DFT results

According to EV93, Cs2AuRhCl6 (Fm-3m) has a median energy of optical transitions of 1.945 eV. At the mBJ level, Rb$_{2}$PbCd$_{2}$Se$_{4}$ (C2/m) (at p = 6 GPa) shows a median energy of optical transitions of 5.447 eV.